hexagonal Laves phase HfFe2 by GGA-PBEsol => average current spin polarisation with electron–phonon scattering alone 21 %, maximum spin polarization of the phonon-limited current over all directions 30 %, abs(mean current spin polarization), e–ph scattering only 21 %, phonon contribution to the resistivity at room temperature along the best-conducting axis 39.49 uOhm cm
hafnium dibromide (space group R3m) by HSE06+D3 => formation energy -1.33 eV atom⁻¹